Simulation summary

Crystal  Space group  System  Theory  Remark  Result
a-SiO2 with OH:Si = 1:6 (Si36O75H6 cell)  -  one Xe atom, in the limiting constriction of one cell, whose centre lies 1.1 Å from the nearest atom of the undistorted network, shortest contact 2.69 Å for Xe···H  r²SCAN on r²SCAN+rVV10 geometries  not checked against measurements; the glass is a bond-switching model  permeation barrier (highest point on the lowest-barrier path through the glass, relative to the free gas) 1.76 eV; activation energy for diffusion, from the most stable site to the top of the easiest path through the glass 1.48 eV
substitutional defect Sb_Sn in an unsupported 1T-SnS2 sheet one monolayer thick  -  -  rev-vdW-DF2  a lower bound, as the guest's own compounds aren't counted; not checked against measurements  ΔHf(q = 0), Sn-rich, Sb referenced to its elemental solid 1.04 eV; ΔHf(q = 0), S-rich, Sb referenced to its elemental solid -0.07 eV
RuAl-on-RuAl(100) thermal ALD (Al-terminated starting surface, RuF5 pulse then Al(C2H5)3 pulse)  -  doses: 10 Pa for 2 s then 100 Pa for 10 s, with 5 s purges  a mean-field microkinetic model on optB88-vdW//rev-vdW-DF2 (worse than guessing on published processes)  this model missed its lab check; saturation is unsure, as dense layers rebuild the surface; no growth of RuAl, with solid AlF3 favoured; that may be false, as this functional puts deposition too far uphill; the co-reactant alone keeps depositing its own metal; not yet steady; the outcome rests on a by-product's vapour pressure, which is very unsure  net Al atom uptake per ALD cycle at 400 °C 0.00 atoms/nm²; net Ru atom uptake per ALD cycle at 400 °C 0.00 atoms/nm²
slab model of the orthorhombic Pca21 ZrO2 (100) surface (free-standing, 6 cation layers)  -  top and bottom surfaces each with 2 NH replacing oxygen per 26 Å² cell, polar direction c  r²SCAN+rVV10  not checked against measurements  ratio of mid-film to bulk polar displacement along the bulk polar direction 91 %; magnitude of the in-plane relative cation–anion displacement in the middle of the slab 0.264 Å; magnitude of the out-of-plane cation–anion polar displacement at the film center 0.000 Å
[CeO(H2O)6]²⁺ dissolved in water  -  spin singlet, pentagonal-bipyramidal coordination  B3LYP-D4/C-PCM with no outer waters  -  harmonic wavenumber of the highest-frequency mode 3834 cm-1
an isolated pair of neutral Ar and Tc atoms  -  lowest electronic state found, the interaction energy over the bare nuclei's repulsion  scalar-relativistic r²SCAN  not checked against measurements; r2SCAN's free Tc atom has a configuration that isn't the lowest in CCSD(T)  screening function χ at an internuclear separation of 1.5 Å 0.00211; screening function χ at an internuclear separation of 1.6 Å 0.00153; screening function χ at an internuclear separation of 1.8 Å 0.000825; screening function χ at an internuclear separation of 2 Å 0.000475; screening function χ at an internuclear separation of 2.2 Å 0.000249; screening function χ at an internuclear separation of 2.4 Å 0.000132
interstitial oxygen impurity at the 104° asymmetrical (2 -3 5)/(-1 0 -1) boundary in NiSi (MnP prototype)  -  MLIP stability rank 3/156 (rank 1 most stable), solute coverage 0.79 atoms/nm²  DFT-PBEsol  not checked against measurements; the solute changed the boundary's structure; may depend on the cell's size  segregation energy relative to the most stable site in bulk NiSi (negative if bound) -2.08 eV
Rh  Fm-3m, #225  cleavage along a (111) plane doped with Mg at Rh sites, 4.0 Mg atoms/nm² (1 per 4 primitive surface cells), charge-neutral supercell, cleaved between atomic layers 2.19 Å apart  r²SCAN+rVV10 on r²SCAN geometries  not checked against measurements  change in rigid work of separation per Mg atom relative to the pure crystal -0.38 eV; maximum traction under rigid separation (estimated at the r2SCAN peak-traction opening) 34.6 GPa; peak traction change Δσ_max/σ_max,0 relative to the pure crystal (estimated at the r²SCAN peak opening) -6.8 %